Calculated properties

According to AM05, W₅As₄ (space group I4/m, #87) (using the W₅P₄ cell parameters) has a DOS near EF (about ±0.2 eV) of 0.361 states/eV per atom. According to r²SCAN, La2Pt3ZnSn4 (space group P-4m2) has an atomic volume of 22.8 Å³ per atom. According to PBEsol+U, TaYNiSrO₆ (space group F-43m, #216) has a me* of 0.70 m₀. According to HSE12, PdHgCu3 (space group C2/c) has a DOS near EF (about ±0.2 eV) of 0.209 states/eV per atom. According to MS0, NiCdRbCsF₆ (space group F-43m, #216) (opposite spins on successive (001) layers) (remark: doubtful: it includes the strain energy of another functional's geometry) has a ΔE relative to the ferromagnetic (FM) start of -6.35 meV per Ni atom. According to r²SCAN, Mo₃Se₂S₂ (space group C2/m, #12) has an average of the 6 shortest interatomic distances from the Mo site of 2.531 Å. At the rVV10 level, AlB2N3 (space group P63/m) shows an atomic volume of 10.7 Å³ per atom. According to r²SCAN+SOC, B2 PdMn (remark: not the ground state) has a net magnetization of 2.27 Bohr magnetons per atom. According to SevenNet-0 (machine-learned potential), Lu₂SSe₂ (space group Immm, #71) (uniaxial strain ε = +1% along [001]) has an atomic volume of 26.5 Å³ per atom. At the r²SCAN+D3(BJ) level, ordered ScIn₂Te₁.₅S₂.₅ (space group Pm, #6) ([100]–[010] shear strain: +1.5%) shows a DOS near EF (about ±0.4 eV) of 0.309 states/eV per atom, an E_strain of 0.396 meV/atom and a σ_shear of 0.306 GPa. According to r²SCAN, Au₂CsP (space group I4₁/amd, #141) has an atomic volume of 36.2 Å³ per atom. At the PBEsol level, Pt8Ag (space group I4/mmm) shows a DOS near EF (about ±0.2 eV) of 1.482 states/eV per atom.